Task: estimate the harmonic transition-state theory on r²SCAN+rVV10//rev-vdW-DF2 result for the dissociation of adsorbed MoCl5 into adsorbed MoCl4 and Cl on Zn-precovered Mo(110) (14.3 Zn atoms per nm²) (periodic surface cell of 1.12 square nanometres) (remark: the same calculation in rev-vdW-DF2 missed its lab check on clean surfaces' barriers; may be too fast, as any rise to the separated fragments isn't counted).
Answer: log10 of the forward rate coefficient in s⁻¹ at 200 °C 9.9, log10 of the forward rate coefficient in s⁻¹ at 300 °C 10.4, log10 of the forward rate coefficient in s⁻¹ at 400 °C 10.7 and log10 of the reactive sticking probability at 300 °C 0.0

Q: What does harmonic transition-state theory on optB88-vdW//rev-vdW-DF2 give for CH3CHCHCH2(ads) → CH2CHCHCH2(ads) + H(ads) on the Ru(10-11) surface (remark: the same calculation in rev-vdW-DF2 missed its lab check on barriers)?
A: The log10 of the forward rate coefficient in s⁻¹ at 200 °C is 9.9, the log10 of the forward rate coefficient in s⁻¹ at 300 °C is 10.5, the log10 of the forward rate coefficient in s⁻¹ at 400 °C is 10.8 and the log10 of the reverse rate coefficient in s⁻¹ per surface site at 300 °C, for unit coverages of the reacting species is 6.6.